Computed values

| Crystal | Symmetry | Functional | Mean atomic volume [Å³/atom] |
|---|---|---|---|
| SnRu2Se4 | P1 | r2SCAN+rVV10 | 19.6 |
| PtSi2P4 | #10 | r2SCAN+rVV10 | 18.9 |
| CrH2 | I4/mmm | r²SCAN | 6.7 |
| NiSe4 | #4 | r2SCAN+rVV10 | 22.9 |
| Sn3Ge | #115 | r²SCAN | 32.1 |
| CaInO(AsO4) | #2 | r2SCAN+U+rVV10 | 13.5 |
| Ni2Rh2O5 | C2/c | r2SCAN+U | 10.0 |
| LaYH4 | #166 | r²SCAN | 13.4 |
| TiFe2GaC2 | P63/mmc | r²SCAN | 10.5 |
| Lu3Cu2FeO7 | #156 | r2SCAN+U | 13.6 |
| PuCuHg | Imma | r²SCAN | 20.8 |
| Pd2O(SO4) | #88 | r2SCAN+rVV10 | 11.8 |
| BiPtAlSe4 | #140 | r2SCAN+rVV10 | 24.7 |
| Ca3LaGaSb4 | P-1 | r²SCAN | 31.4 |
| Mn5Cu3 | #123 | r²SCAN | 13.3 |
| Zn6SbAs3 | #206 | HSE06+D3 | 20.9 |